First-principles data

fcc Cu by r2SCAN → density of states within about 0.2 eV of the Fermi energy 0.285 states/eV per atom, average Fermi velocity 11.42 10⁵ m/s
CuAu-type NiPt by PBEsol → density of states within about 0.2 eV of the Fermi energy 1.531 states/eV per atom, average Fermi velocity 3.215 10⁵ m/s, spin polarisation near the Fermi level -40.91 %, Voigt–Reuss–Hill shear modulus 103.4 GPa, Hill-averaged Young's modulus 272.5 GPa, elastic modulus C11 414.1 GPa
O6Pb2TaTi [Fm-3m], at 4 GPa by PBE → density of states within about 0.2 eV of the Fermi energy 0.297 states/eV per atom
ZrReS3Te [P3m1], on the lattice of MoReS3Te by LAK → density of states within about 0.2 eV of the Fermi energy 0.895 states/eV per atom
RbLiAu2 [P4/mmm], at 2 GPa by BLYP → density of states within about 0.2 eV of the Fermi energy 0.170 states/eV per atom
CoMn2Pd [P4/mmm] by LDA → density of states within about 0.2 eV of the Fermi energy 0.745 states/eV per atom, average Fermi velocity 2.914 10⁵ m/s, spin polarisation near the Fermi level 36.46 %, largest local spin magnetic moment μ_spin 3.237 μ_B
PtMoTe4 [P-6m2] by r2SCAN → density of states within about 0.2 eV of the Fermi energy 0.404 states/eV per atom
ordered Sn0.375Si0.125Ge0.5 [R3], (0001) plane strained biaxially by -1% by revTPSS → density of states within about 0.2 eV of the Fermi energy 0.325 states/eV per atom
CuFPSn [P4/mmm] by PBE+D3(BJ) → density of states within about 0.2 eV of the Fermi energy 0.146 states/eV per atom
AgCuInSn [P3m1], (10-10) plane strained biaxially by +3% by PBEsol → density of states within about 0.2 eV of the Fermi energy 0.377 states/eV per atom, average Fermi velocity 9.422 10⁵ m/s, strain energy 11.48 meV atom⁻¹, mean in-plane stress σ∥ (positive = tensile) 2.896 GPa
GeSSe [P-3m1] by LDA (VWN) → density of states within about 0.2 eV of the Fermi energy 0.221 states/eV per atom
La6MgSi [P4/mmm] by PBE → density of states within about 0.2 eV of the Fermi energy 1.274 states/eV per atom
Hf4ZrN5 [I4/mmm] by PBEsol → density of states within about 0.2 eV of the Fermi energy 0.305 states/eV per atom
hcp Mg [P63/mmc], at 3 GPa by revTPSS (remark: doubtful) → density of states within about 0.2 eV of the Fermi energy 0.350 states/eV per atom
NiAs-type MoN [P63/mmc] by PBE → density of states within about 0.2 eV of the Fermi energy 0.479 states/eV per atom, average Fermi velocity 6.790 10⁵ m/s
BInNSb [R3m], lattice fixed to that of InBNAs by PBEsol → density of states within about 0.2 eV of the Fermi energy 0.113 states/eV per atom